According to HISS, a Ga-site vacancy with 2 H atoms added, near the interface of Al2O3 on (0001) GaN (0.8 Å from the Al2O3/Ga-face GaN(0001) interface (interface 1), on the GaN side) (remark: one site in one model; a metastable level in HSE06; includes a wider rearrangement of the stack; a broken-symmetry spin state; the same calculation in HSE06 missed its lab check) has an energy of the +2/+1 transition level relative to the valence-band edge of GaN of 1.75 eV.
According to r2SCAN meta-GGA, an N vacancy near the interface of Si3N4 on GaN(1-100) (2.5 Å into the amorphous Si3N4 from interface 2, at a site bonded to 3 Si) (remark: one site in one model; one charge is only metastable; the glass itself may hold the carrier; the same calculation in HSE06 missed its lab check) has an energy of the +2/+1 transition level relative to the valence-band edge of GaN of 0.24 eV.
According to HSE06 hybrid DFT, a Ga vacancy near the interface of SiO2 on the polar faces of GaN (3.3 Å into the GaN from interface 1, the Ga face, (0001), of GaN against SiO2, at a site bonded to 4 N) (remark: one site in one model; the defect moves or rebonds away from this site; this method missed its lab check) has an energy of the +3/+2 transition level relative to the valence-band edge of GaN of 0.79 eV, a (+3/+2) charge transition level below the CBM of GaN of 2.42 eV, a (+3/+2) charge transition level above the VBM of amorphous SiO2 of 1.82 eV, an E_CBM(a-SiO2) − ε(+3/+2) of 5.66 eV, an energy of the +2/0 transition level relative to the valence-band edge of GaN of 0.82 eV and a (+2/0) charge transition level below the CBM of GaN of 2.39 eV.
According to r2SCAN meta-GGA, near-interfacial oxygen vacancy in the HfO2/GaN(0001) system (3.3 Å inside the a-HfO2 layer, measured from interface 1 with the Ga-face (0001) of GaN, site bonded to 4 Hf atoms) (remark: one site in one model; one charge is only metastable; the glass itself may hold the carrier; not converged with the cell's size; the same calculation in HSE06 missed its lab check) has an energy of the 0/-1 transition level relative to the valence-band edge of GaN of 3.30 eV and an energy of the -1/-2 transition level relative to the valence-band edge of GaN of 2.90 eV.
According to r2SCAN meta-GGA, interstitial O near the interface of Al2SiO5 on GaN(0001) (1.3 Å into the amorphous Al2SiO5 from interface 2, the N face, (000-1), of GaN against Al2SiO5, bonded to 2 Al + 1 Si at charge +2, bonded to 3 Al at charge -2) (remark: one site in one model; a metastable level in HSE06; the defect moves or rebonds away from this site; its depth differs with its charge; the same calculation in HSE06 missed its lab check) has an energy of the 0/-1 transition level relative to the valence-band edge of GaN of 1.96 eV.